Calculated properties

bare Cu(111), Al atom (in AlCl2; bonded to 2 Cl, and to 3 Cu of the surface) of the adsorbed product of the step AlCl3 → AlCl2* + Cl*, coverage 1.14 per nm²
functional: PBEsol ΔSCF on r2SCAN+rVV10 geometries
remark: not checked against measurements; the product may have lower forms
core-level Al 2p3/2 binding-energy shift (relative to Al bonded to 3 Cl in gaseous AlCl3, after adding the adsorbate-free surface's work function): -3.96 eV

am-HfO2 with a surface OH concentration of 6.7 per nm², surface O atom (bonded to H and Hf, and to Al of the adsorbate; donating an H bond to O; 0.2 Å below the adsorbate-free surface's top heavy atom) beside the adsorbed product of the step O-AlMe2* + H2O → O-AlMe(OH)* + CH4 (earlier: AlMe3 monomer binds at O-H and loses Me as CH4), coverage 0.84 × 10¹⁴ cm⁻²
functional: r2SCAN+rVV10
remark: one small patch, and a learned potential made the glass; the product may have lower forms
bond length O-H: 0.99 Å
bond length O-Hf: 2.16 Å
bond length O-Al (to the adsorbate): 1.82 Å
hydrogen-bond length from H to its acceptor (donated to O): 1.70 Å

Mo(PF3)6* dissociation into Mo(PF3)5* and PF3* on O-precovered Mo(110) (6.8 O/nm²), 1.75 nm² of surface per periodic cell
functional: RPBE//rev-vdW-DF2
remark: the clean surface's cell may differ in width; the clean surface's value is doubtful
energy of the transition state less that on the clean surface, both relative to the gas: -0.63 eV

amorphous In2O3, 12 non-hydroxyl O atoms (those within 4 Å of the defect) at interstitial H (charge -1; as a hydroxyl; nearest metals In at 2.4 Å, In at 2.5 Å, In at 2.7 Å, In at 2.9 Å and In at 2.9 Å)
functional: DFT-r2SCAN
remark: not checked against measurements; a learned potential made the glass; it may ionize in a larger cell; metals trap two of the electrons, and in HSE06 such forms are almost never as stable as charge +1; includes a lasting rearrangement of the glass; without the cell's charged background, about 0.2 eV higher per unit of positive charge
mean initial-state O 1s binding-energy shift (relative to the same atoms without the defect): 0.03 eV

gaseous HfCl3(Me-amd), name: trichloro(N,N'-dimethylacetamidinato)hafnium
functional: binary-encounter-Bethe (BEB) theory on G0W0 levels//ωB97X-D3(BJ)
remark: not checked against measurements
peak total electron-impact ionization cross section: 29.6 Å²
electron energy at the peak of the ionization cross section: 72 eV

Ga-Zn-O in the amorphous phase (Ga:Zn at. ratio 1:1), O atom (bonded to 2 Ga and 2 Zn; to 2 Ga and 1 Zn without the defect; 2.53 Å from the defect) at an O vacancy (charge 0; the missing O was bonded to 2 Ga and 1 Zn; nearest metals Ga at 1.2 Å, Ga at 1.6 Å, Zn at 2.1 Å, Zn at 2.8 Å and Ga at 3.2 Å)
functional: LAK on r2SCAN geometries
remark: such values missed their lab check; a learned potential made the glass
quadrupole coupling C_Q of ¹⁷O: 2.78 MHz

1T-TiS2 monolayer, free-standing, with one top-side S point vacancy and one Sc atom
functional: r2SCAN+rVV10
remark: this method missed its lab check
energy relative to the free atom (at the transition state for passing through): -3.92 eV
energy relative to bulk Sc (at the transition state for passing through): 0.27 eV
energy relative to an adatom on the pristine sheet (at the transition state for passing through): 2.25 eV

an extra W atom in amorphous GeS2, charge 0, mean over cells
functional: DD-PBE0 on r2SCAN geometries
remark: not checked against measurements; a learned potential made the glass; a saddle is unconfirmed; the guest binds to a flaw of the glass in some cells; a lower path may be missing
barrier to migrate 10 Å from its lowest site: 4.95 eV

amorphous MgSiO3, one triplet O2 molecule, at one cell's bottleneck, in a ring of 3 Mg, 2 Si and 5 O atoms, centred 1.54 Å from the nearest atom of the undisturbed glass, closest contact O to Mg 1.97 Å
functional: r2SCAN+rVV10
remark: a learned potential made the glass; bonds of the glass change; the search can miss sites where the gas takes an electron or reacts; the gas is partly an ion, which semilocal DFT favours; a lower path may be missing
length of the hop over the barrier: 3.3 Å
largest net move of an atom of the glass in the hop over the barrier: 1.1 Å
barrier of that single hop from its shallower side (at coarser settings): 0.60 eV
barrier of that single hop from its deeper side (at coarser settings): 1.10 eV

Ge (Fd-3m), indium on the germanium site at the undissociated screw dislocation, Burgers vector 1/2⟨110⟩, line along ⟨110⟩, core structure: glide set, reconstructed with a double period, one defect per 16.1 Å of line
functional: HSE06 on r2SCAN geometries
remark: the same calculation in r2SCAN missed its lab check in Si; the clean core has a lower form, which was corrected for; an electronic state is unsure
binding energy to the dislocation (positive if they attract, charge -1): 0.39 eV

the transition state for diffusion of S into the Sc-terminated ScSi(010) surface, axes c < a < b, 1.7 S atoms/nm², between its most stable site on the surface and that up to 2.15 Å deep
functional: rev-vdW-DF2
remark: run without spin, though it may be magnetic; a whole plane shifted sideways, so it may depend on the slab's size; the saddle leads to a state with a displaced host atom
vibrational frequency of S in the fixed host (lower of two modes across the path): 332 cm⁻¹
vibrational frequency of S in the fixed host (higher of two modes across the path): 339 cm⁻¹

4H-SiC (P6_3mc), lanthanum on the carbon site, 4H, La on the C(h) site, relaxed off-center, q = +2, 1 unpaired electron
functional: DFT-HSE06
remark: from a small supercell, whose images affect the defect strongly
distance from La to Si (the 4th nearest Si among the neighbors of La and of its starting site): 2.71 Å
stretching force constant between La and Si (the 4th nearest Si among the neighbors of La and of its starting site): 11.0 eV/Å²
distance from La to C (the 3rd to 4th nearest C among the neighbors of La and of its starting site): 2.72 Å
stretching force constant between La and C (the 3rd to 4th nearest C among the neighbors of La and of its starting site): 1.5 eV/Å²

amorphous sp² network of BN, reaction B-N + HCl → B-Cl + H-N of one molecule with one B-N bond, local geometry of one bond selected for a low transition state: length 1.45 Å, B–N–B angles involving it 112° and 115°, 3 N nearest neighbours at the attacked B, 3 B at the leaving N
functional: r2SCAN on r2SCAN+rVV10 geometries
remark: not checked against measurements; the glass is a bond-switching model
energy of the molecule beside the bond before it reacts (relative to the free gas and the empty glass): -0.14 eV

Si–Si scission by aqueous N(CH3)4⁺/OH⁻ in Si(SiH3)3-SiH3 (Si cluster model), with 3 extra water molecules treated explicitly, 1 mol L⁻¹ preassembled etchant, via an associative pathway
functional: ωB97M-V/SMD//B3LYP-D4
remark: this method missed its lab check
electronic energy of the product complex relative to the separated reactants: -106.7 kJ/mol

HfSiO4 (I4_1/amd), complex formed by phosphorus on the silicon site and lanthanum on the hafnium site, minimum-energy configuration at every charge state
functional: DFT-HSE06
remark: the supercell may bias an open shell's anisotropy; not checked against measurements
transition level above the valence band top at a hydrostatic volume change of -1.5% (+1/0): 0.114 eV
transition level above the valence band top at a hydrostatic volume change of +1.5% (+1/0): 0.068 eV
transition level above the valence band top at -2% biaxial strain in the (001) plane (+1/0): 0.210 eV
transition level above the valence band top at +2% biaxial strain in the (001) plane (+1/0): 0.008 eV
transition level above the valence band top at -1% strain under uniaxial stress along [100] in the most favourable orientation (+1/0): 0.137 eV
transition level above the valence band top at +1% strain under uniaxial stress along [100] in the most favourable orientation (+1/0): 0.083 eV

additional H atom in a-Ti42C17N41, in one cell, at the highest saddle of the easiest endless path, with nearby atoms C 1.43, C 1.52, Ti 1.87, Ti 1.95 Å away
functional: DFT-r2SCAN
remark: a learned potential made the glass
imaginary vibrational frequency of H in the fixed host (lowest of three modes): 1298 cm⁻¹
vibrational frequency of H in the fixed host (middle of three modes): 1044 cm⁻¹
vibrational frequency of H in the fixed host (highest of three modes): 1812 cm⁻¹

In-Ga-Zn oxide (amorphous, 1:2:1 metal atomic ratio), Ga atom (bonded to 5 O; to 6 O without the defect; 3.73 Å from the defect) at interstitial H (charge -1; as a hydroxyl; nearest metals Zn at 2.3 Å, Zn at 2.4 Å, Zn at 2.6 Å, Ga at 2.8 Å and Ga at 3.5 Å)
functional: HSE06 on r2SCAN geometries
remark: such values missed their lab check; a learned potential made the glass; metals trap two of the electrons, and in HSE06 such forms are almost never as stable as charge +1; includes a lasting rearrangement of the glass
quadrupole coupling C_Q of ⁷¹Ga: 15.1 MHz

cubic ZnS, scandium on the zinc site
functional: DFT-HSE06
remark: this method missed its lab check on levels
emission width at 300 K (hole capture at charge 0): 0.33 eV

fluorine-passivated α-Al2O3(0001) with 15.3 fluorine atoms per nm², ligand transfer F* + TiCl4 → Cl* + TiFCl3, which hands Cl to a top Al atom (originally bonded to 3 O and 3 F; already with 1 Cl in place of as many F), simulation cell with a 1.37 nm² cross-section parallel to the surface
functional: r2SCAN+rVV10
remark: a surface atom is also pulled from its site; the product has a lower form
length of the new Cl-Al bond in the product: 2.08 Å

breaking of the Ge-O bond in a cluster model of SiGe, GeH(SiH3)2-OH, on reaction with H3PO4 in the aqueous phase, 1 M etchant, 3 more waters treated explicitly, associative channel, distinct from the lowest-lying path found
functional: PBE0-D3(BJ)/SMD//B3LYP-D4
remark: this method missed its lab check
Gibbs energy barrier at 25 °C (largest rise from the reactants or any minimum reached first): 50.6 kJ/mol

gas-phase TS for protolytic formation of Co(HCOO)Cl from CoCl2 and HCOOH with release of HCl, quartet (S = 3/2) route
functional: ωB97X-D3(BJ)
H-Cl distance (forming bond): 1.35 Å
H-Cl Mayer bond order (forming bond): 0.80

dication [Ti(NH3)(OH)(H2O)4]²⁺ in water, octahedral structure, 2S + 1 = 2
functional: B3LYP-D4/C-PCM with no outer waters
bond length from Ti to ammonia: 2.197 Å
bond length from Ti to hydroxide: 1.820 Å
shortest bond length from Ti to water: 2.103 Å
longest bond length from Ti to water: 2.189 Å

Si0.5Ge0.5(100), with OH on each dimer's Si and H on its Ge, on alternate sides of the row, recoil ejection of Si(OH) from the surface, kick along the outward normal to the group Si(OH) as a whole, which has 3 Si-Ge bonds to the surface and whose Si lies 2.10 Å below the highest atom, 1.22 nm² cell at 0 K, one trajectory after a recoil of 7.605 eV
functional: r2SCAN molecular dynamics
kinetic energy of the Si(OH) along the normal (at 105.96 fs): 1.00 eV
kinetic energy of the Si(OH) along the normal (at 131.4 fs): 0.78 eV

gas-phase dissociative ionization e⁻ + TiCl3(hfac) → TiCl2(hfac) + Cl⁺ + 2 e⁻, hfac: hexafluoroacetylacetonato
functional: B2GP-PLYP-D3(BJ)//ωB97X-D3(BJ)
remark: not checked against measurements
thermochemical threshold energy at 0 K: 16.16 eV